## Nb2Pd (space group I4/mcm)
DFT (PBEsol) results
formation energy: -0.09 eV/atom